Simulation summary

r2SCAN ΔSCF on r2SCAN+rVV10 geometries gives a surface Ru atom (bonded to 9 Ru, and to Cl of the adsorbate; level with the adsorbate-free surface's top heavy atom; one of 3 alike) beside reacted AlCl3 (split into AlCl2 (on Ru) and Cl (on Ru)) on adsorbate-free Ru(0001) (surface coverage 0.99 nm⁻²) (remark: its lab check passed, but had no case like this; other products may be lower) a Ru 3d5/2 BE (vs. EF, one-point calibration to experiment) of 279.74 eV, a ΔBE(Ru 3d5/2) vs. the substrate peak of -0.26 eV, an initial-state Ru 3d5/2 chemical shift referenced to the substrate signal of -0.20 eV and a Ru 3d5/2 XPS shift due to final-state effects, measured from the substrate's own peak of -0.06 eV.